Computed values

KSbSe2 (space group P2/c) / DFT-PBE / shortest distance from Sb to its first shell of neighbours: 2.605 Å / longest distance from Sb to its first shell of neighbours: 2.946 Å